Simulation summary

r²SCAN on r²SCAN+rVV10 geometries run on F–Si(100)(2×1) with one Si–F bond per dimer atom, surface Si atom (bonded to F and Si, and to F and Cl of the adsorbate; 0.7 Å below the adsorbate-free surface's top heavy atom) beside reacted ClF3 (split into Cl (on Si) and 3 × F (on Si)), adsorption density 0.85 nm⁻² (remark: other products may be lower) finished: Bader charge of Si (ground state) = 2.25 e, Bader charge of Si (with the core hole, counting its charge) = 1.95 e